trigonal Sn₂GeSe₃ (P3m1) (-0.8% biaxial strain in the (11-20) plane) was studied in PBEsol, where its energy relative to the unstrained cell equals 0.967 meV/atom and its mean in-plane stress, positive in tension equals -0.846 GPa.
Within PBEsol, orthorhombic Cs₄Mg₂Pb₂As₃P (Fmm2) is found to have a density of states within about 0.4 eV of the Fermi level of 0.222 states/eV per atom.
orthorhombic plumbic oxide (Pnma) was studied in optB88-vdW (remark: doubtful: it includes the strain energy of another functional's geometry), where its formation energy equals -1.05 eV per atom. In the lab, PbO2 (tetragonal, P42/mnm) shows a formation enthalpy of -277 kJ/mol.
rhombohedral Sn₅ZnS₃Se₃ (R3) was studied in MACE-MPA-0 (machine-learned potential), where its volume equals 31.2 Å³ per atom.
Sr2NF (Fd-3m) was studied in r2SCAN (remark: doubtful), where its hole mass (harmonic mean over directions) equals 5.522 m_e.
trigonal AlPSiS (P3m1) was studied in RPA@r2SCAN, where its formation energy equals -0.69 eV per atom.
Within PBEsol, tetragonal In₄AuCu (I422) is found to have a lowest optical phonon at the zone centre (negative if imaginary) of 56.09 cm⁻¹.
Hf3Pt2 (C2/m) was studied in HSEsol (remark: doubtful: this method may have relaxed the cell to another structure than the given one), where its volume equals 20.7 Å³ per atom.